Calculated properties

| formula | space group | case | functional | remark | result |
|---|---|---|---|---|---|
| Al2ScGa3N6 | No. 157 | (10-10) slab, 14.6 Å thick film | DFT (PBE) | - | average nearest-neighbour interatomic distance 1.909 angstrom; film thickness measured between the outermost atomic centers 13.20 angstrom; minimum nearest-neighbour distance 1.797 angstrom |
| AlYScN3 | No. 156 | point defect Cd_Y, on 1 of 4 sublattice sites | DFT-LDA | - | a-axis length 3.130 angstrom; unit cell dimension c 7.698 angstrom; mean dopant–neighbour distance over the 6 closest atoms 2.373 angstrom; change in average atomic volume -1.087 % |
| SnZnMgGeO6 | No. 146 | - | SevenNet-l3i5 (machine-learned potential) | - | elastic stiffness coefficient c44 37.21 GPa; highest zone-center phonon frequency of the computed cell 627.1 cm-1; enthalpy of mixing ΔH_mix from the R3 end members MgZnGe2O6 and MgZnSn2O6 4.051 meV/atom; Poisson's ratio (Voigt–Reuss–Hill average) 0.312; speed of sound (longitudinal, polycrystalline) 6.109 km s⁻¹; vt (polycrystal) 3.191 km s⁻¹ |
| FeMnO3 | No. 161 | - | DFT (r2SCAN) | not the ground state | magnetic moment 1.7 μ_B/atom |
| Cu2NbTi | No. 10 | (001) slab, 8.8 Å thick film | DFT (r2SCAN) | - | workfunction 4.5 eV |
| Al2CuAg | No. 187 | (11-20) slab, 5.7 Å thick film | DFT (PBEsol) | - | average nearest-neighbour interatomic distance 2.491 angstrom; film thickness measured between the outermost atomic centers 4.284 angstrom; minimum nearest-neighbour distance 2.437 angstrom |
| Cd2SeS | P-4m2 | - | MACE-MPA-0 (machine-learned potential) | - | arithmetic mean of the Voigt and Reuss shear moduli 13.53 GPa; Young's modulus E in the Hill approximation 36.84 GPa; enthalpy of mixing ΔH_mix from the F-43m end members CdSe and CdS 4.602 meV/atom; Poisson's ratio (Voigt–Reuss–Hill average) 0.362; speed of sound (longitudinal, polycrystalline) 3.555 km s⁻¹; vt (polycrystal) 1.654 km s⁻¹ |
| NiPt3Ti4Si8 | No. 6 | point defect Vac_Si^{0} (next to 4 Pt and 2 Ti), 32-atom simulation cell | DFT (PBE) | - | mean radial displacement of the defect's first coordination shell (positive outward) 0.033 angstrom; maximum host-atom displacement 0.395 angstrom |